Calculated properties

Formula & Symmetry & Functional & Share of the lattice thermal conductivity that is tunnelling between modes at 300 K by the Boltzmann equation in r2SCAN [%] & Ratio of the best direction's lattice thermal conductivity to the worst's at 300 K by the Boltzmann equation in r2SCAN & Lattice thermal conductivity in its worst direction at 300 K by the Boltzmann equation in r2SCAN [W/(m K)] & Mean width of the phonons, as a share of their frequency, at 300 K by the Boltzmann equation in r2SCAN [%] & Mean lattice thermal conductivity in r2SCAN at 300 K [W/(m K)] \\
\hline
Y6TeO12 & R-3, #148 & Boltzmann equation in r²SCAN & 7.00 & 1.30 & 5.83 & 1.70 & 6.41 \\